Computed values

NbSiC2 in P63mc by DFT-PBEsol -> calculated bandgap 0.00 eV
PbSnSTe in Pmm2 by DFT-PBE -> formation energy from the elements -0.35 eV atom⁻¹
Ga$_{2}$TeSe, two-dimensional crystal, parallel-stacked bilayer, Te on top of Se by PBE+D3(BJ) -> bilayer binding energy 0.192 J/m2
WFe$_{2}$Al in Fm$\bar{3}$m by DFT (r2SCAN) -> net spin moment 0.23 μB per atom
PtSSe, two-dimensional crystal, parallel-stacked bilayer, Se on top of S by PBE+D3(BJ) -> cell length a 3.619 Å, nearest-neighbor distance averaged over all atoms 2.442 Å, out-of-plane distance between the outermost atoms 8.643 Å, center-to-center interlayer distance 6.072 Å
Co$_{2}$Ni$_{2}$GeSi$_{3}$ in Pm by DFT-PBEsol -> formation energy from the elements -0.55 eV atom⁻¹
TiWSeS in P3m1 by DFT-PBEsol -> mass per unit volume 9.415 g/cm3, nearest-neighbor distance averaged over all atoms 2.455 Å, cell length a 3.239 Å, cell length c 6.652 Å, mean separation ⟨d⟩ between tungsten and its 6 closest neighbors 2.521 Å
Ag$_{2}$MnCoO$_{4}$ in P$\bar{3}$m1, SL with (m, n) = (1, 1) by WC -> mean density of states in a window of roughly ±0.4 eV centred on E$_{F}$ 0.345 states/eV per atom, spin polarization P close to the Fermi level -53.92 %, maximum local spin moment 2.056 μB